Cr3C2 (space group #63) (+3% (001) biaxial strain) was studied in HSE12, where its calculated band gap equals 0.00 eV. When unstrained Cr3C2 (Pnma) is measured, the band gap is 0 eV (metallic, no gap). Na2GeSSe2 (space group #36) was studied in HSE, where its calculated band gap equals 2.87 eV.